DFT results

r2SCAN+D3(BJ) gives BiSb$_{3}$Te$_{6}$ (Pm) an electron effective mass of 0.12 m_e.
DFT (PBEsol) predicts that ScKS$_{2}$ (P$\bar{3}$m1) has an electron effective mass of 0.77 m_e.
r2SCAN+D3(BJ) predicts that AlClBrI (P2$_{1}$/m) has an electron effective mass of 0.50 m_e.
DFT (PBEsol) predicts that CdZnSrF$_{6}$ (P312) has an electron effective mass of 0.55 m_e.
r2SCAN meta-GGA gives CuNO3 (R-3c) an electron effective mass of 1.38 m_e.
r2SCAN+SOC gives Na3VS3Se (R3m) an electron effective mass of 3.07 m_e.
HISS gives ordered AlP$_{0.6}$As$_{0.2}$Sb$_{0.2}$ (R3m) an electron effective mass of 0.32 m_e.
rVV10 gives La$_{4}$TeSe$_{3}$Cl$_{4}$ (Fmm2) an electron effective mass of 1.54 m_e.
r2SCAN+D3(BJ)-ATM gives BiSc$_{3}$Se$_{4}$Cl$_{4}$ (Cm) an electron effective mass of 0.97 m_e.
r2SCAN+SOC predicts that ordered Sc$_{2}$Se$_{1.5}$S$_{0.5}$Te (C2) has an electron effective mass of 0.61 m_e.
r2SCAN meta-GGA predicts that PbFrF$_{3}$ (R3c) has an electron effective mass of 1.02 m_e.
rVV10 gives Hf$_{2}$ZrSSe$_{5}$ (P3m1) an electron effective mass of 0.60 m_e.
DFT (PBEsol) gives ordered Mg$_{0.25}$Hg$_{0.5}$Zn$_{0.25}$S (P3m1) an electron effective mass of 0.08 m_e.
r2SCAN meta-GGA predicts that ordered Ba$_{0.5}$Sr$_{0.5}$SeO$_{4}$ (R$\bar{3}$) has an electron effective mass of 0.54 m_e.
HSE06 hybrid DFT predicts that ZnMg$_{2}$Se$_{2}$Te (I$\bar{4}$m2) has an electron effective mass of 0.18 m_e.
DFT (PBEsol) predicts that ordered YInSe$_{1.5}$S$_{1.5}$ (P1) has an electron effective mass of 0.32 m_e.
r2SCAN meta-GGA gives NbLaS$_{4}$ (P2/c) an electron effective mass of 1.19 m_e.
N12-SX gives Y$_{2}$In$_{3}$SbTe$_{6}$ (Cm) an electron effective mass of 0.33 m_e.
DFT-LDA predicts that Bi$_{3}$SbO$_{4}$F$_{4}$ (Cm) has an electron effective mass of 0.51 m_e.
DFT (PBEsol) predicts that Au$_{2}$SrSiSSe$_{3}$ (P1) has an electron effective mass of 0.26 m_e.
DFT (PBEsol) gives AlCaAsO (P6$_{3}$mc) an electron effective mass of 0.31 m_e.
r2SCAN meta-GGA predicts that HfSnPtSe6 (P312) has an electron effective mass of 0.64 m_e.
r2SCAN meta-GGA gives CoNi$_{2}$Cs$_{2}$S$_{4}$ (Fmmm) an electron effective mass of 1.19 m_e.
rVV10 predicts that In2ZrBr6 (P-3m1) has an electron effective mass of 0.82 m_e.